tetragonal Cr<sub>4</sub>FeNb<sub>5</sub> in No. 123, (1 0 1) surface, 6.0 Å thin film by DFT-PBEsol → work function Φ 3.93 eV